Calculated properties

interstitial O in amorphous In2O3, charge -1, with O bonded to In at 2.20 Å, In at 2.28 Å, In at 2.30 Å, In at 2.40 Å / DFT (r2SCAN) (remark: a learned potential made the glass; a lower form of another sort isn't counted) / Bader charge q_Bader of that O -1.04 e